{"compound": "Mn at the Σ5 (310)[001] symmetric tilt grain boundary in fcc Ir", "system": "1.07 solute atoms per nm²", "method": "RPBE", "remark": "the same calculation in r2SCAN missed its lab check; the functionals disagree on the sign", "segregation energy at the most stable site, relative to the most stable site in bulk Ir (negative = bound) [eV]": -0.10}
{"compound": "Ru diffusion along the coincidence interface of Ir(111) with Ti-terminated TiN(111)", "system": "matched at 16:13 surface cells, rotated by 13.9°, TiN strained by 0.8% and 0.8%", "method": "r2SCAN meta-GGA", "remark": "this method missed its lab check; an idealized interface; metastable, as the host can rebuild around the defect; not relaxed in its magnetic state", "solute segregation energy from the preferred site in bulk iridium (negative for binding) [eV]": 0.04}
{"compound": "F transport along the coincidence interface of Ir(111) with SiO2(0001) (α-quartz, O-terminated)", "system": "13:4 coincidence cell, rotation angle 13.9°, SiO2 strained by -0.4% and -0.4%", "method": "DFT (PBEsol)", "remark": "the same calculation in r2SCAN missed its lab check; an idealized interface; metastable, as the host can rebuild around the defect; some host atoms leave their sites in the lowest form; the defect probably lies lower away from the interface", "solute segregation energy from the preferred site in bulk iridium (negative for binding) [eV]": -4.17}
{"compound": "Th diffusion along the coincidence interface between Ir (111) and the N-terminated (0001) face of WC-type TaN", "system": "16:13 coincidence cell, rotation angle 13.9°, TaN strained by 2.7% and 2.7%", "method": "DFT (PBEsol)", "remark": "the same calculation in r2SCAN missed its lab check; an idealized interface", "solute segregation energy from the preferred site in bulk iridium (negative for binding) [eV]": -5.47}